Simulation summary

triclinic Al₃In₃N₃P₂As (P1) by PET-OMat-S (machine-learned potential) => wavenumber of the lowest-lying optical phonon at the Brillouin zone centre (negative if imaginary) 28.26 cm^-1